{"formula": "amorphous Si₃N₄ surface with 4.3 NH₂ nm⁻² and 4.3 NH nm⁻²", "case": "reaction [C4H10O3Si]H* + MoO2Cl2 → [C4H10O3Si]MoO2Cl* + HCl at a full inhibitor layer of butyltrihydroxysilane (bound by Si(nBu)(OH)3 + NH2* → SiC4H11O3* + NH3; 3.4 per nm²), less one molecule per cell,, A = 1.16 nm² per cell", "xc": "HSE06-D3(BJ)//r²SCAN+rVV10", "remark": "not checked against measurements; its edge-sharing tetrahedra may be unusually reactive; one patch of a glass that a learned potential made; the reference layer relaxed to a lower form; the slab has a lower form", "E_TS relative to the separated reactants [eV]": -0.23, "surface reaction barrier starting from the adsorbed state [eV]": 1.15, "reaction energy from the separated reactants to the adsorbed products [eV]": -0.45, "ΔE, separated reactants → separated products [eV]": -0.40}
{"formula": "PdAl", "sg": "P213", "case": "Pd vacancy", "xc": "DFT (PBEsol)", "remark": "the same calculation in r2SCAN missed its lab check on diffusion in compounds", "effective energy of formation of the defect at 300 °C, stoichiometric crystal [eV]": 1.66}
{"formula": "elementary step CH₂CHCHCH* + O* → CHCHCHCH* + OH* on Ru(0001)", "xc": "r²SCAN+rVV10//rev-vdW-DF2", "remark": "not checked against measurements", "reaction energy at infinite separation of the adsorbed species [eV]": 0.29}
{"formula": "FeF(g) + e⁻ → Fe(g) + F⁻(g)", "xc": "CCSD(T)//ωB97X-D3(BJ)", "remark": "not checked against measurements; a ground state's spin is unsure", "thermodynamic energy threshold E_thr at 0 K [eV]": 1.36}
{"formula": "t-phase HfO₂ (space group P42/nmc) with 3.12 cation% Al and 3.12 cation% Ta", "case": "0 GPa, Hf₃₀AlTaO₆₄ quasirandom supercell, single configuration", "xc": "r²SCAN+rVV10", "remark": "the tetragonal cell is distorted, and is tetragonal only on average", "cell volume divided by the number of cation sites [Å3]": 33.12}
{"formula": "clean NiSi(010) surface (indexed in Pnma with b as the shortest axis)", "case": "O atom (bonded to C and Si, and to Si of the surface) of intact adsorbed SiMe3(OMe), 0.89 nm⁻² coverage", "xc": "r²SCAN ΔSCF on r²SCAN+rVV10 geometries", "remark": "its lab check passed, but had no case like this; the thin slab distorts; the surface is metastable, as it has a lower form", "O 1s XPS peak position on a Fermi-referenced binding-energy scale calibrated with one measured line [eV]": 533.86}
{"formula": "an isolated pair of neutral S and V atoms", "case": "lowest electronic state found, positive if the V end is positive", "xc": "scalar-relativistic r²SCAN", "dipole moment function μ(R) at R = 1.8 Å [D]": 3.95}
{"formula": "Si₀.₅Ge₀.₅(100) 2×1 with a single H bonded to each dimer atom", "case": "etch step (*Ge)2(*SiH)GeF + HF(g) + H2O(g) → (*Ge)(*SiH)GeF2 + *GeH + H2O(g) (HF breaking the Ge-Ge back bond, with H2O as the proton's relay), surface area of 1.22 nm² per cell", "xc": "rev-vdW-DF2//r²SCAN+rVV10", "remark": "not checked against measurements; one random arrangement of the alloy", "initial-state coadsorption energy E_coads for both molecules (negative values indicate binding) [eV]": -0.97, "E_rxn, isolated reactants to isolated products [eV]": 0.02, "reaction energy from the separated reactants to the adsorbed products, before desorption [eV]": -0.39, "energy of the desorbed gaseous product relative to its adsorbed state [eV]": 0.41}
{"formula": "gaseous AlH3(AsH3)", "case": "name: (arsine)trihydridoaluminium", "xc": "ωB97X-D3(BJ)", "center-to-ligand Al-H separation [Å]": 1.594, "distance between Al and As [Å]": 2.598, "angle between the Al–As and Al–H bonds [deg]": 97, "angle between two Al–H bonds [deg]": 119}
{"formula": "gaseous GeMe3(CH2tBu)", "case": "name: trimethyl(neopentyl)germane", "xc": "ωB97M-V without VV10//ωB97X-D3(BJ)", "magnitude of the dipole moment [D]": 0.12}
{"formula": "the 180° domain wall on (10-10) in wurtzite Al0.833Mg0.083Ti0.083N", "case": "the zigzag inversion boundary IDB*, one random arrangement of 216 sites", "xc": "r²SCAN on r²SCAN+rVV10 geometries", "remark": "not checked against measurements", "γ_DW [mJ/m²]": 219}
{"formula": "the gas-phase dissociation ZnCl2(NH3) → ZnCl2 + NH3", "xc": "CCSD(T)//ωB97X-D3(BJ)", "remark": "not checked against measurements", "D_0 [eV]": 0.87}
{"formula": "gaseous Ir(acac)(cod)", "case": "acac: acetylacetonato, cod: 1,5-cyclooctadiene", "xc": "PBE0-D3(BJ)", "magnitude of the dipole moment [D]": 1.96, "HOMO eigenvalue [eV]": -5.60, "calculated frontier orbital energy gap [eV]": 4.29, "ZPE [kJ mol⁻¹]": 780.5, "standard molar entropy S°_m(298 K) [J/(mol K)]": 527, "calculated harmonic wavenumber of the strongest IR absorption band [cm-1]": 1634}
{"formula": "Si(100)-(2×1), with one Cl on each dimer atom", "case": "B2H6 adsorbed, 1.18 nm² cell", "xc": "ωB97M-V//r²SCAN+rVV10", "remark": "not checked against measurements", "molecular ΔE_ads (negative for binding) [eV]": -0.21}
{"formula": "reaction GeCl₂(PH₃)(g) + e⁻ → GeCl₂⁻(g) + PH₃(g)", "xc": "B2GP-PLYP-D3(BJ)//ωB97X-D3(BJ)", "remark": "not checked against measurements", "thermodynamic energy threshold E_thr at 0 K [eV]": -0.98}
{"formula": "(001) surface of SnF₄", "case": "reaction Sn* + pyridine(g) → Sn(py)* (py = pyridine) at a top Sn atom (originally bonded to 6 F), surface area of 1.65 nm² per cell", "xc": "RPBE//r²SCAN+rVV10", "remark": "not checked against measurements", "ligand uptake energy (negative = exothermic) [eV]": -1.28}
{"formula": "hydroxylated monoclinic HfO2(-111), with 2.3 terminal OH and 2.3 bridging OH per nm²", "case": "reaction OH* + aniline → NHPh* + H2O (surface group's replacement), 1.31 nm² cell", "xc": "r²SCAN+rVV10", "Bader charge on the reacting O atom in the transition state [e]": -1.25, "Bader charge on the reacting N atom in the transition state [e]": -1.28, "Bader charge on the reacting H atom in the transition state [e]": 0.63}
{"formula": "W₂C", "sg": "No. 162", "case": "vacancy-mediated Co diffusion, substitutional on the W site, paired with V_W", "xc": "DFT (r2SCAN)", "remark": "this method missed its lab check; a lower path may be missing", "Q at fixed vacancy concentration [eV]": 2.47}
{"formula": "amorphous-phase InGaZnO₄", "case": "O atom (neighbours Ga at 1.81 Å (which has 4 O), Ga at 1.82 Å (4 O), Zn at 1.96 Å (4 O)), quenched, defect-free, sample ID 3, 1 eV broadening applied, energy calibrant: measured ZnO peak", "xc": "LAK with a full core hole on r²SCAN geometries", "remark": "such values missed their lab check; a learned potential made the glass", "onset energy of the oxygen K-edge NEXAFS spectrum at the 0.25 Mb level [eV]": 532.85, "intensity-weighted mean energy of the O K-edge absorption (528–548 eV) [eV]": 538.91, "E_peak (O K-edge XAS, peak 1 of 2) [eV]": 536.0, "absorption peak position E_peak at the O K edge (peak 2 of 2) [eV]": 538.1}
{"formula": "BF₃ adsorbed on the clean Ir(111) surface", "case": "coverage 0.98 × 10¹⁴ cm⁻², molecular state", "xc": "r²SCAN+rVV10", "net atoms-in-molecules (Bader) charge on the adsorbate [e]": -0.06, "work function shift upon adsorption [eV]": -0.08}
{"formula": "Ca/Ta co-substituted GaN in the layered hexagonal phase, kept flat, with cation-site fractions of 4.17% and 2.08%, respectively", "case": "0 GPa, Ga₄₅Ca₂TaN₄₈ quasirandom supercell, single configuration", "xc": "DFT (r2SCAN)", "remark": "not checked against measurements", "energy referenced to the wurtzite polymorph [meV per formula unit]": 432.5}
{"formula": "α-quartz SiO₂(0001) slab terminated with 9.7 fluorine atoms per nm²", "case": "etch step (*O)SiF3 + HF(g) + HF(g) → *OH + HF(g) + SiF4(g) (HF breaking the last Si-O back bond, with a second HF as the proton's relay; once the site has reacted with 1 HF), simulation cell of 1.44 nm²", "xc": "HSE06-D3(BJ)//r²SCAN+rVV10 with a ωB97M-V cluster correction", "remark": "not checked against measurements", "E(separated products) − E(separated reactants) [eV]": -0.08, "reaction energy from separated reactants to adsorbed products [eV]": -0.86, "E(both gaseous products desorbed) − E(both adsorbed) [eV]": 0.78}
{"formula": "gaseous diethylzinc (ZnEt2)", "case": "Zn atom (bonded to 2 C), gas phase, single molecule", "xc": "HSE06 ΔSCF on r²SCAN+rVV10 geometries", "remark": "its lab check passed, but lacked some of these elements", "core-level Zn 2p3/2 binding-energy shift (relative to Zn bonded to 2 C in gaseous ZnMe2) [eV]": -0.28}
{"formula": "oxidation of the Ga–P bond in the GaP cluster model Ga(OH)₂(H₂O)-PH₂ by Cl₂ in aqueous solution", "case": "with 3 extra water molecules treated explicitly, 1 mol L⁻¹ etchant, oxidation via a multistep mechanism", "xc": "LC-ωPBE-D3(BJ)/SMD//B3LYP-D4", "remark": "this method missed its lab check; no saddle was found, so a constrained structure stands in for it; includes the metal's uptake of water; the metal may hold too few waters", "Gibbs energy of the first transition state relative to the separated reactants (P-Cl forms and Cl-Cl breaks, 25 °C) [kJ/mol]": -1.9, "Gibbs free energy of TS2 (P–Cl bond formation) relative to the separated reactants at 25 °C [kJ mol⁻¹]": -220.1}